{"compound": "ScGaAlInO6", "space_group": "R3", "system": "Cd substituting for Al, 1 in 4", "method": "vdW-DF-C09", "calculated energy gap between occupied and unoccupied states [eV]": 0.000}